DFT results

* Ca2SeTe (11-20) surface (No. 160), t_film = 7.1 Å: r2SCAN ⟨dNN⟩ 2.834 Å, film thickness t from the outermost nuclear positions 5.222 Å, closest atom–atom distance 2.739 Å